ordered Mg₂.₅Zn₀.₅Rh₂ [#123] by DFT (r2SCAN) -> theoretical electronic band gap 0.00 eV